DFT results

compound	space group	theory	remark	result
Al3N2Sb	I-4m2	DFT (r2SCAN)	-	volume 15.7 Å^3/atom
ordered Ge0.25Si0.75O2	Cmmm, No. 65	DFT-PBEsol	-	theoretical electronic band gap 3.85 eV
HgZn2SeTe2	Imm2, No. 44	BEEF-vdW	without LO-TO splitting	maximum zone-center phonon frequency (no LO-TO splitting) 181 cm-1
La-Cu-Ga compound LaCuGa6	P4/mmm, No. 123	DFT-PBEsol	-	bulk resistivity at room temperature 16.8 μΩ-cm